First-principles data

Crystal; Symmetry; System; Theory; Remark; Result
monoclinic Ga2Cu2SeTe3; C2; under biaxial strain of -2.4% in the (001) plane; HSE; without LO-TO splitting; maximum zone-center phonon frequency (no LO-TO splitting) 238 1/cm
rhombohedral Al3InP2As2; R3m; -; GGA-PBEsol; without LO-TO splitting; maximum zone-center phonon frequency (no LO-TO splitting) 444 1/cm
normal spinel Ga2MgO4; -; -; MACE-MPA-0+D3(BJ) (machine-learned potential); -; maximum phonon frequency at Γ (simulation cell) 674.8 1/cm
tetragonal GaZnHfSc; P4mm; -; r²SCAN; -; "basal-plane ρ_e-ph at 300 K 32.31 μΩ-cm; phonon resistivity ρ_ph parallel to c at T = 300 K 42.49 μΩ-cm; λ_e-ph 0.123; electron mean free path at 300 K 15.18 nm"
rhombohedral RhV2C; R3m; -; HSE; -; "average DOS within approximately ±0.2 eV of the Fermi level 0.412 states/eV per atom; average band velocity magnitude at E_F 3.806 10⁵ m/s"
trigonal Nb2HfS6; P-31m; -; HSE06+D3(BJ); -; atomic volume 19 A^3/atom
tetragonal Ru2LaSiAs; I4mm; under biaxial strain of -1% in the (001) plane; HSE; -; calculated electronic band gap 0.0 eV
trigonal BaNa2S2; P-3m1; -; r²SCAN; -; directional harmonic mean hole mass ⟨1/m_h*⟩⁻¹ 1.076 m_0
Mg2ScWS3O3; P1; -; HSE; -; atomic volume 16 A^3/atom
hexagonal AlAuHf; P6_3/mmc; lattice fixed to that of NbAuAl; r²SCAN; -; lowest optical phonon frequency at Γ (imaginary shown as negative) 44.97 1/cm
monoclinic LaHS2; P2_1/m; -2% uniaxial deformation along [100]; GGA-PBEsol; -; lowest optical phonon frequency at Γ (imaginary shown as negative) -168.8 1/cm
tetragonal Al2In2AsSb3; P-4m2; -; GGA-PBEsol; -; "polycrystalline transverse sound velocity 2.288 km s⁻¹; θ_D from elastic constants 243.8 K"
Mg2SeTe; P3m1; -1.5% biaxial strain in the (0001) plane; BLYP+D3(BJ); -; atomic volume 28 A^3/atom
tetragonal Cd4SSe2Te; P-4m2; at 4 GPa; HSE; -; atomic volume 28 A^3/atom
hexagonal Zn3Au2La; P6/mmm; -; PBEsol+SOC; -; average DOS within approximately ±0.2 eV of the Fermi level 0.565 states/eV per atom
Ta6NiPt3; Amm2; +1.5% biaxial strain in the (100) plane, other dimensions held; r²SCAN; without LO-TO splitting; maximum zone-center phonon frequency (no LO-TO splitting) 174 1/cm